Calculated properties

the transition state in the aqueous cleavage of the Ti-O bond of Ti(OH)3-OTi(OH)3 (a cluster model of TiO2) by acid hydrolysis with H3O⁺ (3 further explicit waters, etchant at 1 mol/L, hydrolysis; at this point: Ti-O breaks) was studied in ωB97M-V/SMD//B3LYP-D4, where its Ti-O Wiberg bond order (bond to the leaving group) equals 0.05, its IAO net charge q(Ti) of the central atom equals 1.54 e and its IAO partial charge of the leaving oxygen atom equals -0.77 e.